Q: What does r²SCAN + SOC give for holes in PdGeS (space group Pca21) (remark: The undoped crystal's own electrons and holes change the coefficient by 10 μV/K or more up to 10¹⁸ per cm³ at 300 K, up to 10¹⁹ at 600 K and up to 10²⁰ at 900 K, and the second set's often at heavier doping and lower temperature too. Those values, of which some even have their sign reversed, hang on the gap, and on giving electrons and holes the same relaxation time. r2SCAN usually makes a gap too narrow. HSE06 gives these bands a gap of 0.46 eV)?
A: The thermopower at room temperature for a doping level of 1e+18 cm⁻³ is 490 μV K⁻¹, the thermopower at room temperature for a doping level of 1e+19 cm⁻³ is 318 μV K⁻¹, the thermopower at room temperature for a doping level of 1e+20 cm⁻³ is 140 μV K⁻¹ and the thermopower at room temperature for a doping level of 1e+21 cm⁻³ is 66 μV K⁻¹.

Q: What does HSE06 + SOC give for electron transport in Rb2Zn3S4 (space group Ibam, no. 72)?
A: The thermopower at room temperature for a doping level of 1e+18 cm⁻³ is -322 μV K⁻¹, the thermopower at room temperature for a doping level of 1e+19 cm⁻³ is -144 μV K⁻¹ and the thermopower at room temperature for a doping level of 1e+20 cm⁻³ is -37 μV K⁻¹.

Task: estimate the r²SCAN + SOC result for holes in Ba2BiAlO6 (space group Fm-3m, no. 225) (remark: The undoped crystal's own electrons and holes change the coefficient by 10 μV/K or more up to 10¹⁸ per cm³ at 300 K, up to 10²⁰ at 600 K and up to 10²⁰ at 900 K, and the second set's often at heavier doping and lower temperature too. Those values, of which some even have their sign reversed, hang on the gap, and on giving electrons and holes the same relaxation time. r2SCAN usually makes a gap too narrow. HSE06 gives these bands a gap of 1.24 eV).
Answer: thermopower at room temperature for a doping level of 1e+18 cm⁻³ 676 μV K⁻¹, thermopower at room temperature for a doping level of 1e+19 cm⁻³ 532 μV K⁻¹, thermopower at room temperature for a doping level of 1e+20 cm⁻³ 336 μV K⁻¹ and thermopower at room temperature for a doping level of 1e+21 cm⁻³ 149 μV K⁻¹

Q: What does HSE06 + SOC give for electron transport in SrBr2·H2O (space group Pnma, no. 62)?
A: The thermopower at room temperature for a doping level of 1e+18 cm⁻³ is -345 μV K⁻¹, the thermopower at room temperature for a doping level of 1e+19 cm⁻³ is -161 μV K⁻¹ and the thermopower at room temperature for a doping level of 1e+20 cm⁻³ is -44 μV K⁻¹.

Q: What does r²SCAN + SOC give for holes in InAl2N3 (space group Cmc2_1, no. 36)?
A: The thermopower at room temperature for a doping level of 1e+18 cm⁻³ is 621 μV K⁻¹, the thermopower at room temperature for a doping level of 1e+19 cm⁻³ is 426 μV K⁻¹, the thermopower at room temperature for a doping level of 1e+20 cm⁻³ is 258 μV K⁻¹ and the thermopower at room temperature for a doping level of 1e+21 cm⁻³ is 152 μV K⁻¹.

Task: estimate the r²SCAN + SOC result for electron transport in InAlSnF6 (space group Cm, no. 8).
Answer: thermopower at room temperature for a doping level of 1e+18 cm⁻³ -527 μV K⁻¹, thermopower at room temperature for a doping level of 1e+19 cm⁻³ -330 μV K⁻¹, thermopower at room temperature for a doping level of 1e+20 cm⁻³ -153 μV K⁻¹ and thermopower at room temperature for a doping level of 1e+21 cm⁻³ -67 μV K⁻¹

Q: What does r²SCAN + SOC give for electrons in Sr2SnO4 (space group P42/ncm)?
A: The thermopower at room temperature for a doping level of 1e+18 cm⁻³ is -377 μV K⁻¹, the thermopower at room temperature for a doping level of 1e+19 cm⁻³ is -189 μV K⁻¹ and the thermopower at room temperature for a doping level of 1e+20 cm⁻³ is -58 μV K⁻¹.

Task: estimate the HSE06 + SOC result for holes in La2ZnO4 (space group Pnma).
Answer: thermopower at room temperature for a doping level of 1e+18 cm⁻³ 680 μV K⁻¹, thermopower at room temperature for a doping level of 1e+19 cm⁻³ 482 μV K⁻¹, thermopower at room temperature for a doping level of 1e+20 cm⁻³ 288 μV K⁻¹ and thermopower at room temperature for a doping level of 1e+21 cm⁻³ 120 μV K⁻¹